Calculated properties

With r2SCAN+rVV10, we obtain for the reaction O-H* + SiCl4 + pyridine → O-SiCl3* + pyridine·HCl (first ligand exchange) on α-cristobalite SiO2(101) at a hydroxyl coverage of 4.9 nm⁻² (one OH per silanol Si) (computational cell spanning 1.63 nm^2) a vacuum-aligned highest occupied eigenvalue of the initial slab of -8.31 eV, a slab LUMO energy relative to vacuum before the reaction step of -1.59 eV, an energy of the slab's highest occupied state with respect to vacuum after reaction and desorption of any gaseous byproduct of -8.10 eV and an E_LUMO of the reacted slab vs. vacuum (any gas-phase product removed) of -1.59 eV.